Simulation summary

## monoclinic Zr$_{8}$C$_{3}$N$_{5}$ [Cm, No. 8]
DFT-PBEsol results
DOS near E$_{F}$ (about ±0.4 eV): 0.271 states/eV per atom

## cubic intermetallic Ta$_{3}$In$_{5}$ [Im-3m, No. 229]
PW91 results
DOS near E$_{F}$ (about ±0.4 eV): 0.840 states/eV per atom

## delta-WN, neutral nitrogen vacancy, 36 atoms/cell
r²SCAN+SOC results
DOS near E$_{F}$ (about ±0.4 eV): 0.463 states/eV per atom

## Ti4O5 [I4/m], N substituting for O (5-fold site), 1 in 20
DFT-PBE results
DOS near E$_{F}$ (about ±0.4 eV): 0.432 states/eV per atom

## trigonal intermetallic ZrAl$_{2}$Ru$_{3}$ [P-3m1, No. 164]
DFT-PBEsol results
DOS near E$_{F}$ (about ±0.4 eV): 0.600 states/eV per atom
Hill-averaged shear modulus G$_{H}$: 95.95 GPa
Young's modulus (Voigt–Reuss–Hill average): 249.8 GPa
Γ-point frequency of the computational cell's topmost phonon branch: 318.2 1/cm
free-carrier plasma energy averaged over all directions: 4.475 eV
ω$_{p}$ (basal plane): 4.610 eV

## rhombohedral cadmium tin phosphide CdSnP$_{2}$ [R3m, No. 160]
DFT (LDA) results
DOS near E$_{F}$ (about ±0.4 eV): 0.168 states/eV per atom

## hexagonal scandium hafnium silicide ScHfSi [P6$_{3}$/mmc, No. 194]
DFT-PBE results
DOS near E$_{F}$ (about ±0.4 eV): 0.864 states/eV per atom

## orthorhombic CdB$_{4}$Sn [Pmmm, No. 47], lithium dopant on a cadmium site, substituted fraction x = 1/4
DFT-PBEsol results
DOS near E$_{F}$ (about ±0.4 eV): 0.253 states/eV per atom